Simulation summary

- COOH adsorbed on Mo(110) with a precoverage of 2.7 N(CH3)2 nm⁻², 1.12 nm² surface supercell: rev-vdW-DF2 nearest surface Mo distance from adsorbate O 2.20 Å, nearest surface Mo distance from adsorbate C 2.10 Å, max. O-C bond length (adsorbate) 1.37 Å, O–H bond length in the adsorbate 0.98 Å
- clean TiN(100) surface after addition of 16.8 O/nm², recoil ejection of O from the surface, O recoil perpendicular to and away from the surface, site 3.24 Å below the outermost atom, 2 O–Ti surface bonds, cell area 0.71 nm², 0 K: r²SCAN molecular dynamics (remark: not checked against measurements) estimated final outward KE of ejected O following a recoil of 10.56 eV 0.47 eV, estimated final outward KE of ejected O following a recoil of 12.41 eV 2.57 eV
- H2O2* → 2 OH* on PF3-precovered Rh(111) (3.0 PF3/nm²), 1.01 nm² surface supercell: harmonic transition-state theory on r²SCAN+rVV10//rev-vdW-DF2 (remark: the same calculation in rev-vdW-DF2 missed its lab check on clean surfaces' barriers; the slab's lower magnetic state isn't used) log10 of the forward rate constant in s⁻¹ at 200 °C 11.4, log10 of the forward rate constant in s⁻¹ at 300 °C 11.5, log10 of the forward rate constant in s⁻¹ at 400 °C 11.6, log₁₀(k_−1/s⁻¹), reverse step, per site with θ = 1 for each reacting adsorbate, T = 300 °C -15.3
- (101) face of α-cristobalite SiO2 carrying 4.9 NH2 per nm², etch step (*O)3Si(NH2) + HCl(g) → (*O)2SiCl(NH2) + *OH (HCl breaking the Si-O back bond), 1.63 nm² supercell: r²SCAN+rVV10 (remark: this method missed its lab check on barriers; a higher saddle may lie on the way; a proton is already shared or passed in the adsorbed state; the surface is metastable, as it has a lower form) Ea (from the adsorbed state) 1.84 eV
- amorphous gallium zinc oxide with an atomic Ga:Zn ratio of 1:5, O atom (bonded to 4 Zn; 2.39 Å from the defect) at an O vacancy holding two H (charge 0; as two H on metals; the missing O was bonded to 1 Ga and 3 Zn; nearest metals Ga at 1.6 Å, Zn at 2.1 Å, Zn at 2.2 Å, Zn at 3.0 Å and Zn at 3.5 Å): HSE06 on r²SCAN geometries (remark: such values missed their lab check; a learned potential made the glass; includes a lasting rearrangement of the glass) ¹⁷O QCC (C_Q) -1.25 MHz
- a-InGaZnO4, O atom (neighbours Ga at 1.82 Å (which has 4 O), Ga at 1.86 Å (4 O), In at 2.23 Å (6 O); 2.54 Å from the defect) at an O vacancy with one H 2.3 Å away (charge +1; as H on metal; the missing O was bonded to 1 In, 1 Ga and 2 Zn; the metals nearest to the vacant site are Ga at 2.0 Å, Zn at 2.2 Å, Zn at 2.4 Å, In at 3.0 Å and Ga at 3.1 Å): r²SCAN ΔSCF (remark: not checked against measurements; a learned potential made the glass; without the cell's charged background, about 0.2 eV higher per unit of positive charge) O 1s core-level binding energy shift relative to the O average in the defect-free film 0.51 eV
- pseudomorphic Si0.5Ge0.5 on Si(001), Si atom (bonded to 2 Si at 2.37 to 2.49 Å and 1 Ge at 2.44 Å; 1.9 Å from the defect's centre; 3.6 Å into the Si0.5Ge0.5 from the interface) at a Si vacancy (charge -2; 4.9 Å into the Si0.5Ge0.5 from the interface) in a stack: PBEsol ΔSCF on HSE06 geometries (remark: atoms' shifts narrowly missed their lab check; one small model of the interface; the frozen core made Si's shifts 12% too large in test molecules) Si 2p core-level shift relative to the mean binding energy inside defect-free Si0.5Ge0.5 -0.32 eV, initial-state component of the Si 2p binding-energy shift, referenced to the average peak position inside the pristine Si0.5Ge0.5 0.04 eV, screening part of ΔBE(Si 2p) vs. avg. BE inside defect-free Si0.5Ge0.5 -0.36 eV
- adsorbed BF3 on Ir(100): RPBE//rev-vdW-DF2 (remark: the same calculation in rev-vdW-DF2 missed its lab check) adsorption energy (negative values indicate binding) 0.09 eV, E_f [HF(g)/BH3(g)/H2(g) reference] -3.71 eV
- amorphous In-Ga oxide (In:Ga = 1:2), O atom (bonded to 1 In and 2 Ga; 3.69 Å from the defect) at interstitial H (charge -1; as a hydroxyl; nearest metals Ga at 2.3 Å, Ga at 2.4 Å, Ga at 2.6 Å, Ga at 3.0 Å and In at 3.3 Å): DFT (r2SCAN) (remark: such values missed their lab check; a learned potential made the glass; metals trap two of the electrons, and in HSE06 such forms are almost never as stable as charge +1) ¹⁷O QCC (C_Q) 4.81 MHz, EFG asymmetry parameter η 0.16
- single Pb atom on freestanding monolayer 1H-WSe2 with an O_Se substitutional defect in the upper face: RPBE on r²SCAN+rVV10 geometries (remark: the same calculation in r2SCAN+rVV10 missed its lab check) binding energy at the most stable site, relative to the free atom (positive = bound) 0.35 eV, saddle-point energy for permeation relative to the free atom 5.66 eV, energy at the most stable site relative to an adatom on the pristine sheet 0.08 eV, energy at the through-sheet saddle point with respect to an adatom on the defect-free sheet 6.08 eV
- amorphous mixed oxide of indium, gallium and zinc in the atomic proportions 2:1:3, O atom (bonded to 1 In, 1 Ga and 1 Zn; 3.20 Å from the defect) at interstitial H (charge -1; as H on metal; nearest metals Ga at 1.6 Å, In at 1.9 Å, Zn at 2.7 Å, Zn at 3.0 Å and Ga at 3.2 Å): HSE06 on r²SCAN geometries (remark: such values missed their lab check; a learned potential made the glass; usually not the lowest form at this charge) ¹⁷O QCC (C_Q) 4.86 MHz
- 4H-SiC [P63mc], P on C's site next to vanadium (V, which isn't a vacancy) on Si's site, 4H polytype, charge +1, spin 1/2, on the quasi-cubic site of C and the quasi-cubic site of Si, about Cs symmetry, nucleus: Si with 4 C at 1.86 to 1.93 Å, 2.69 Å from the atom with the most spin, mean of 2 alike: DD-PBE0 on HSE06 geometries spin-up minus spin-down electron count in the atom's Voronoi cell 0.014 electrons
- layered hexagonal phase of GaN containing calcium at 4.17% and tin at 4.17% of the cation sites, constrained to stay flat, relaxed lattice parameters and positions (zero stress), one Ga44Ca2Sn2N48 SQS, no configurational averaging: HSE06 on r²SCAN+rVV10 geometries (remark: this method missed its lab check) calculated band gap (counting any defect levels) 2.44 eV
- slab of Ge(111) whose top-layer atoms are each capped with one F, etch step (*Ge)GeF3 + H2O(g) → *GeH + GeF3(OH)(g) (H2O breaking the last Ge-Ge back bond; once the site has reacted with 2 F2), 1.25 nm² supercell: rev-vdW-DF2//r²SCAN+rVV10 (remark: r2SCAN+rVV10 missed its lab check on barriers; a higher saddle may lie on the way; an adsorbed atom starts beneath the surface; may include the relief of strain in an etched pit; other bonds change too) Ea,rev (from adsorbed products) 0.60 eV
- hydroxylated hexagonal La2O3(0001) with a surface OH concentration of 10.0 × 10¹⁴ cm⁻², Al atom (in C3H8AlO2; bonded to 2 O, and to 2 O of the surface) of the adsorbed product of the step O-AlMe(OiPr)* + H2O → O-Al(OH)(OiPr)* + CH4 (earlier: AlMe2(OiPr) monomer binds at O-H and loses Me as CH4), surface concentration Γ = 0.83 nm⁻²: r²SCAN on r²SCAN+rVV10 geometries (remark: one of several forms of this termination; the surface is metastable, as it has a lower form; the product may have lower forms; a little less sure, as it converged slowly) QTAIM charge of Al in the presence of the core hole, including the hole's charge 2.93 e, increase in the adsorbate's Bader electron population with the core hole (an overestimate of the charge transfer) 0.30
- reaction Ru(Me-amd)2(CO)2* → Ru(CH3NC(CH3)NCH2)(Me-amd)(CO)2* + H* on Ru/Si-terminated CsCl-type RuSi(110), Me-amd: N,N'-dimethylacetamidinate: harmonic transition-state theory on rev-vdW-DF2 (remark: this method missed its lab check on barriers; the barrier may be too low, as DFT didn't follow the whole path) log10 of the forward rate constant in s⁻¹ at 200 °C 3.0, log10 of the forward rate constant in s⁻¹ at 300 °C 4.5, log10 of the forward rate constant in s⁻¹ at 400 °C 5.6, log₁₀(k_−1/s⁻¹), reverse step, per site with θ = 1 for each reacting adsorbate, T = 300 °C -7.1, log10 of the reaction probability per gas-surface collision at 300 °C -6.8
- amorphous gallium zinc oxide with an atomic Ga:Zn ratio of 2:1, Zn atom (neighbours O at 1.92, 1.96, 2.05 and 2.08 Å; nearest metal Ga at 2.82 Å; 5.16 Å from the defect) at an O vacancy (charge +1; the missing O was bonded to 2 Ga and 1 Zn; nearest metals Ga at 1.9 Å, Zn at 2.2 Å, Ga at 2.7 Å, Ga at 3.1 Å and Ga at 3.3 Å): LAK on r²SCAN geometries (remark: not checked against measurements; a learned potential made the glass; the isotropic part lacks core polarization; this form is never the stable one in HSE06) isotropic HFCC of ⁶⁷Zn 14.5 MHz, ⁶⁷Zn HFC tensor principal value of least magnitude 13.6 MHz, intermediate-magnitude principal value of the ⁶⁷Zn hyperfine tensor 13.9 MHz, ⁶⁷Zn hyperfine tensor eigenvalue of greatest magnitude 15.9 MHz
- orthorhombic molybdenum mononitride [Pnma, #62], solute Ta atoms, element-rich limits at μi = μi(pure element) or where a vacancy formation energy reaches zero, other compounds neglected: optB86b-vdW on r²SCAN geometries (remark: the same calculation in r2SCAN missed its lab check; the perfect host can distort, which makes this less sure; this route is in doubt) Q (V_Mo mechanism, equilibrium, Mo-rich, from the most stable site) 3.96 eV, activation energy for Mo-vacancy-mediated diffusion at equilibrium under N-rich conditions, referenced to the most stable site 2.88 eV
- an O vacancy with added NH near the interface of HfO2 on Si(001), 0.3 Å into the amorphous HfO2 from interface 1, the upper (001) face of Si against HfO2: HISS (remark: one site in one model; a metastable level in HSE06; the passivant doesn't stay bonded at the defect; its rebonding leaves an atom further out short of a bond; the same calculation in HSE06 missed its lab check) energy of the -1/-2 charge transition level above the valence-band maximum of silicon 0.64 eV
- freestanding (111)-oriented HfO2 thin film 10 cation layers thick, cut from the ferroelectric orthorhombic Pca2_1 phase, polar axis along c, 4 H2O adsorbed on each surface and 1 H⁺ transferred from the positive to the negative surface per 45 Å² cell: r²SCAN+rVV10 (remark: not checked against measurements) average nearest-neighbour bond length in cation plane 1 starting from the polarisation's positive face 2.137 Å, average nearest-neighbour bond length in cation plane 2 starting from the polarisation's positive face 2.130 Å, average nearest-neighbour bond length in cation plane 3 starting from the polarisation's positive face 2.131 Å, average nearest-neighbour bond length in cation plane 4 starting from the polarisation's positive face 2.131 Å, average nearest-neighbour bond length in cation plane 5 starting from the polarisation's positive face 2.131 Å, average nearest-neighbour bond length in cation plane 6 starting from the polarisation's positive face 2.131 Å
- H-terminated Si0.5Ge0.5(100)-(2×1) (one H per dimer atom), reacted Al(NMe2)3 (inserted into a surface Ge-Si bond), surface concentration Γ = 0.82 nm⁻²: r²SCAN on r²SCAN+rVV10 geometries (remark: one random arrangement of the alloy; other products may be lower) adsorption-induced vacuum level shift ΔE_vac (relative to the surface without adsorbate) -0.35 eV
- monoclinic zirconium(IV) oxide, niobium–hydrogen defect pair (Nb_{Zr}–H_{i}), most favourable atomic arrangement for each defect charge: DD-r²SCAN (remark: not checked against measurements) acceptor ionization energy (0/−) 4.59 eV, pressure coefficient of the (0/-1) transition level relative to the valence band maximum 26 meV/GPa, rate of change with pressure of EC − ET for the (0/-1) level -24 meV/GPa
- AlSb [F-43m], in tension along [100], other stresses relaxed: DFT (r2SCAN) (remark: not checked against measurements) engineering strain corresponding to the ideal tensile strength 32.5 %
- GaN(0001), with three Cl for every four top Ga atoms, one impact of a neutral 50 eV Ar atom, incident along the normal, aimed at a point 0.1 Å from the highest atom, which is Cl, on a line that passes 0.13 Å from Cl 2.1 Å above the top and 0.40 Å from Ga at the top, slab at 0 K, depths below the host's highest atom, negative above it: r²SCAN molecular dynamics (remark: one trajectory, not a mean) distance between the projectile and the closest atom at time 42.9 fs 2.88 Å, distance between the projectile and the closest atom at time 62.2 fs 2.89 Å, distance between the projectile and the closest atom at time 82.4 fs 2.89 Å, distance between the projectile and the closest atom at time 103.3 fs 3.01 Å, distance between the projectile and the closest atom at time 124.3 fs 3.40 Å
- dmbd adsorbed on Al/Ru-terminated RuAl(110), dmbd: 2,3-dimethylbutadiene: optB88-vdW//rev-vdW-DF2 (remark: the same calculation in rev-vdW-DF2 missed its lab check) adsorption energy (negative values indicate binding) -2.17 eV, ΔEf [CH4(g)/H2(g) reference] 3.58 eV
- aqueous-phase [Ta(C3H2O4)(C3H3O4)(OH)3]−, octahedral, singlet, ligand bound by 3 carboxyl O, protonated at carboxyl O; ligand, in any protonation state: malonate: ωB97M-V/SMD//B3LYP-D4 with 12 explicit outer waters summed IAO partial charge of the outer waters -0.16 e
- tetragonal (P42/nmc) Hf0.5Zr0.5O2 with Lu on 6.25% of the cation sites and compensating vacancies on 1.56% of the O sites, clamped to the polar phase's (111) plane at 0% biaxial strain, in its own lowest orientation, one quasi-random Hf15Zr15Lu2O63 cell: DFT (r2SCAN) (remark: the same calculation in r2SCAN+rVV10 missed its lab check) energy relative to the polar orthorhombic Pca2_1 film 31.1 meV per formula unit
- diamond cubic elemental silicon, aluminum–nickel defect pair (Al_{Si}–Ni_{i}), total spin moment of 1 μB in the 0 charge state and 0 μB in the -1 charge state: DFT (r2SCAN) (remark: such values missed their lab check) PL FWHM (0 K, electron capture, initial charge 0) 0.06 eV, full width at half maximum of the emission band at 0 K for hole capture at charge -1 0.06 eV
- In2O3(111) (bixbyite, hydroxylated, bridging OH: 3.4 nm⁻²), O atom (in HOZn; bonded to H and Zn; accepting an H bond from O) of the adsorbed product of the step O-ZnEt* + H2O → O-Zn(OH)* + C2H6 (earlier: ZnEt2 binds at O-H and loses Et as C2H6), surface concentration Γ = 0.56 nm⁻²: PBEsol ΔSCF on r²SCAN+rVV10 geometries (remark: not checked against measurements; the product may have lower forms) XPS chemical shift of O 1s vs. O bonded to 2 H in H2O(g) -3.64 eV
- hexagonal Ti2AlN [P63/mmc, #194], carbon hopping between interstitial positions, C on the N site with that N atom displaced, fastest direction, in the (001) plane, 1 bar each of CH4 and H2, dilute limit, no compound formation: PBEsol + harmonic transition-state theory on rescaled r²SCAN geometries and vibrations (remark: not checked against measurements; the lowest interstitial has a host atom off its site, which may take a high barrier to reach; in the undisturbed crystal it would dissolve less, bind to vacancies more strongly and perhaps move faster; reaching this path from the most stable site may cost more; beyond the dilute limit, so only a formal value) log₁₀[Φ/(atoms m⁻¹ s⁻¹)] at 800 °C 12.1
- gaseous ReOF4, name: tetrafluorooxorhenium: binary-encounter-Bethe (BEB) theory on G0W0 levels//ωB97X-D3(BJ) (remark: not checked against measurements) peak value of the total electron ionisation cross-section Q_ion 10.2 Å², electron energy at the ionization cross section maximum 112 eV
- Fe cluster with 5 atoms on Ti(0001), non-reacted adsorption configuration: r²SCAN+rVV10 (remark: this method missed its lab check; a larger cell may hold a lower, longer shape; the slab's magnetism may be an artefact; its magnetic state differs between methods) ΔE(upright or heaped − flat-lying) 1.65 eV